{"compound": "NiAl (nickel monoaluminide)", "space_group": "C2/m, #12", "method": "r²SCAN", "unscreened intraband plasma energy [eV]": 4.95, "unscreened plasma energy (minimum over polarisation directions) [eV]": 3.78, "lowest plasmon frequency [eV]": 18.12, "solar absorptance of an opaque sample [%]": 46, "visible transmittance T_vis at a film thickness of 10 nm [%]": 35, "bandwidth of hyperbolic dispersion [eV]": 0.00}